[PET-OMAD-S (machine-learned potential)] ZrMoSi₂ (Pmmm) (remark: without LO-TO splitting): maximum zone-center phonon frequency (no LO-TO splitting) = 431 cm^-1
[PET-MAD-S 1.6 (machine-learned potential)] Hg2SSe (P3m1), -3.6% biaxial strain in the (0001) plane (remark: without LO-TO splitting): maximum zone-center phonon frequency (no LO-TO splitting) = 263 cm^-1
[PBEsol] InGaN₂ (P-4m2), uniaxial ε_[001] = +4.5%, ε⊥ = 0 (remark: without LO-TO splitting): maximum zone-center phonon frequency (no LO-TO splitting) = 583 cm^-1
[PBEsol] Hg4Se3Te (P3m1) (remark: without LO-TO splitting): maximum zone-center phonon frequency (no LO-TO splitting) = 172 cm^-1
[MACE-MPA-0 (machine-learned potential)] cubic Na3SbSe4 (I-43m), -1% biaxial strain in the (001) plane (remark: without LO-TO splitting): maximum zone-center phonon frequency (no LO-TO splitting) = 229 cm^-1
[SevenNet-0 (machine-learned potential)] In₂HfTiSi₂ (P-3m1) (remark: without LO-TO splitting): maximum zone-center phonon frequency (no LO-TO splitting) = 221 cm^-1
[LDA] Sr₂HfSnO₆ (C2/m) (remark: without LO-TO splitting): maximum zone-center phonon frequency (no LO-TO splitting) = 811 cm^-1
[MACE-MPA-0 (machine-learned potential)] MoAg (Cmmm), under uniaxial strain of +2.4% in the [100] direction (remark: without LO-TO splitting): maximum zone-center phonon frequency (no LO-TO splitting) = 175 cm^-1
[LDA] ZrS2, sheet, -1.5% uniaxial strain along a shortest lattice vector (remark: without LO-TO splitting): maximum zone-center phonon frequency (no LO-TO splitting) = 355 cm^-1
[SevenNet-l3i5 (machine-learned potential)] Pb₂HfNbO₆ (P4/mmm) (remark: without LO-TO splitting): maximum zone-center phonon frequency (no LO-TO splitting) = 623 cm^-1
[PBEsol] MgGeN₂ (magnesium germanium nitride) (R3m), biaxially strained by +1.5% in the (0001) plane (remark: without LO-TO splitting): maximum zone-center phonon frequency (no LO-TO splitting) = 805 cm^-1
[MACE-MPA-0 (machine-learned potential)] Bi2InGaO6 (P-3m1) (remark: without LO-TO splitting): maximum zone-center phonon frequency (no LO-TO splitting) = 499 cm^-1
[PET-OMAD-S (machine-learned potential)] ZrSn2PtTe8 (C2/m) (remark: without LO-TO splitting): maximum zone-center phonon frequency (no LO-TO splitting) = 186 cm^-1
[MACE-MPA-0 (machine-learned potential)] K₂CuNbO₄ (P-6m2) (remark: without LO-TO splitting): maximum zone-center phonon frequency (no LO-TO splitting) = 795 cm^-1
[PET-MAD-S 1.6 (machine-learned potential)] Ta₅TiC₆ (Pmmm) (remark: without LO-TO splitting): maximum zone-center phonon frequency (no LO-TO splitting) = 620 cm^-1
[PBEsol] NaBiHf2O6 (P4/mmm) (remark: without LO-TO splitting): maximum zone-center phonon frequency (no LO-TO splitting) = 802 cm^-1